DFT results

tantalum niobium telluride (TaNb3Te8) in P-6m2, no. 187 was studied in r2SCAN+rVV10, where its volume per atom equals 28 Å³/atom.